Computed values

ordered Mg$_{0.2}$Zn$_{0.8}$O (space group R3m), V$_\text{Zn}^{0}$ (site 4 of 4), 30-atom cell, from the pure elements
functional: LDA
E$_f$: 6.53 eV

Cu (space group Fm-3m), neutral Cu vacancy, 27-atom cell, from the pure elements
functional: vdW-DF-cx
remark: doubtful: it includes the strain energy of another functional's geometry
E$_f$: 1.38 eV
expt.: Cu (fcc, Fm-3m): vacancy formation energy 1.24 eV (monovacancy, positron annihilation)

Ca2NBr (space group R-3m), neutral N vacancy, under +2.25% of biaxial strain in the (0001) plane (on the ordered crystal's own axes), 28-atom cell, from the pure elements
functional: PBE+D4
remark: doubtful: it includes the strain energy of another functional's geometry
E$_f$: 3.84 eV

WSe$_2$ (space group P6$_3$/mmc), Se$_\text{W}^{0}$, under -1.2% of biaxial strain in the (0001) plane, 24-atom cell, W-rich
functional: MACE-MPA-0+D3(BJ) (machine-learned potential)
E$_f$: 4.69 eV

InGa$_5$As$_2$Sb$_4$ (space group P3m1), V$_\text{Sb}^{0}$ (site 4 of 4), 36-atom cell, from the pure elements
functional: PET-OMat-S (machine-learned potential)
E$_f$: 2.49 eV

GeBi$_3$SbTe$_7$ (space group P3m1), V$_\text{Te}^{0}$ (site 3 of 7), 36-atom cell, from the pure elements
functional: PET-MAD-S 1.6 (machine-learned potential)
remark: doubtful: it includes the strain energy of another functional's geometry
E$_f$: 1.44 eV

Na2CaOF2 (space group P4/mmm), neutral Ca vacancy, 24-atom cell, from the pure elements
functional: PBE
E$_f$: 8.68 eV

Ti3CN2 (space group P-3m1), neutral Ti vacancy (next to 6 N), 24-atom cell, from the pure elements
functional: PET-OMat-S (machine-learned potential)
E$_f$: 3.99 eV

TeSe$_5$ (space group P1), V$_\text{Se}^{0}$ (site 2 of 5), 30-atom cell, Te-rich
functional: r2SCAN
remark: doubtful: it includes the strain energy of another functional's geometry
E$_f$: 0.74 eV

PtSeTe, neutral Se vacancy (site 1 of 3) in a sheet, 36-atom cell, from the pure elements
functional: PBE
E$_f$: 1.25 eV

WSeS (space group P$\bar{3}$m1), V$_\text{Se}^{0}$ (site 2 of 2), 36-atom cell, from the pure elements
functional: rev-vdW-DF2
remark: doubtful: it includes the strain energy of another functional's geometry
E$_f$: 2.49 eV

ordered Ta$_{0.25}$Nb$_{0.75}$P (space group C2), V$_\text{Nb}^{0}$ (site 2 of 2), 32-atom cell, from the pure elements
functional: LDA
remark: doubtful: it includes the strain energy of another functional's geometry
E$_f$: 4.99 eV

In$_2$GaAl$_2$P$_5$ (space group Cm), V$_\text{In}^{0}$ (site 2 of 2), 30-atom cell, from the pure elements
functional: PET-OMat-S (machine-learned potential)
E$_f$: 3.68 eV

PdInSn (space group P3m1), Sn$_\text{In}^{0}$, 27-atom cell, from the pure elements
functional: r2SCAN
remark: doubtful: it includes the strain energy of another functional's geometry
E$_f$: 0.09 eV

zinc-blende Sn$_{0.5}$Ge$_{0.5}$, V$_\text{Sn}^{0}$, 32-atom cell, Sn-rich
functional: revPBE
E$_f$: 2.63 eV

antiperovskite MgCNi$_3$, Ni$_\text{Mg}^{0}$, 35-atom cell, from the pure elements
functional: PET-OMat-S (machine-learned potential)
E$_f$: 1.75 eV

MgZnO2 (space group P3m1), neutral O vacancy (site 5 of 6), 36-atom cell, from the pure elements
functional: BLYP
remark: doubtful: it includes the strain energy of another functional's geometry
E$_f$: 5.48 eV

NbW$_2$MoS$_8$ (space group Pmm2), S$_\text{W}^{0}$ (site 1 of 2), 24-atom cell, from the pure elements
functional: PET-OMAD-S (machine-learned potential)
remark: doubtful: it includes the strain energy of another functional's geometry
E$_f$: 4.93 eV

B1 ZnO, H$_\text{i}^{0}$, 32-atom cell, Zn-rich
functional: LDA
remark: doubtful: it includes the strain energy of another functional's geometry
E$_f$: 1.39 eV

MgCd$_2$ZnS$_4$ (space group P3m1), V$_\text{S}^{0}$ (next to 3 Cd and 1 Zn), 32-atom cell, from the pure elements
functional: MACE-MPA-0+D3(BJ) (machine-learned potential)
E$_f$: 2.83 eV

SnSi$_2$Ge$_3$ (space group Cm), Ge$_\text{Si}^{0}$ (site 3 of 4), 36-atom cell, from the pure elements
functional: r2SCAN
remark: doubtful: it includes the strain energy of another functional's geometry
E$_f$: -0.02 eV

ordered Sn$_{0.75}$Si$_{0.25}$O$_2$ (space group R$\bar{3}$), V$_\text{O}^{0}$ (next to 3 Sn), 24-atom cell, from the pure elements
functional: PBEsol
E$_f$: 2.91 eV

B2 RuAl, Al$_\text{Ru}^{0}$, 32-atom cell, Al-rich
functional: MS2
remark: doubtful: it includes the strain energy of another functional's geometry
E$_f$: -1.23 eV

La$_3$CuGeSe$_7$ (space group P6$_3$), Ge$_\text{Se}^{0}$ (site 2 of 3), 24-atom cell, from the pure elements
functional: MACE-MPA-0+D3(BJ) (machine-learned potential)
E$_f$: 3.20 eV

GeSi$_2$N$_4$ (space group R3m), V$_\text{N}^{0}$ (site 3 of 4), 28-atom cell, from the pure elements
functional: r2SCAN
remark: doubtful: it includes the strain energy of another functional's geometry
E$_f$: 5.81 eV

NbW$_3$ (space group Cmmm), V$_\text{W}^{0}$ (8-fold site), 36-atom cell, W-rich
functional: PBEsol
E$_f$: 4.10 eV

ReMo3S4Te4 (space group Pm, #6), neutral vacant Te site (Va_{Te}) (site 2 of 4), 24-atom cell, from the pure elements
functional: LDA
remark: doubtful: it includes the strain energy of another functional's geometry
E$_f$: 1.92 eV

hexagonal WSi2 (space group P6222), neutral W vacancy, 27-atom cell, Si-rich
functional: PET-OMAD-S (machine-learned potential)
E$_f$: 1.33 eV

PtPdTe$_4$ (space group P2$_1$/c), V$_\text{Te}^{0}$ (next to 2 Pd, 1 Pt and 1 Te), 24-atom cell, from the pure elements
functional: PET-MAD-S 1.6 (machine-learned potential)
E$_f$: 0.83 eV

GeSb$_2$STe$_3$ (space group R3m), Ge$_\text{Te}^{0}$ (next to 6 Sb), 28-atom cell, from the pure elements
functional: rev-vdW-DF2
E$_f$: 1.19 eV

W2MoSi6 (space group C222), neutral W-on-Mo antisite, 36-atom cell, from the pure elements
functional: r2SCAN
E$_f$: 0.63 eV

2H-AuAlO$_2$ (space group P6$_3$/mmc), V$_\text{O}^{0}$, 32-atom cell, from the pure elements
functional: LDA
remark: doubtful: it includes the strain energy of another functional's geometry
E$_f$: 4.68 eV